Computed values

Compound & Space group & Functional & Mean net atomic charge of Sr from Bader analysis [e] & Mean net atomic charge of In from Bader analysis [e] & Mean net atomic charge of Pu from Bader analysis [e] & Mean net atomic charge of Cl from Bader analysis [e] \\
\hline
SrInPuCl6 & P-31c & r2SCAN+U & 1.64 & 0.85 & 2.07 & -0.76 \\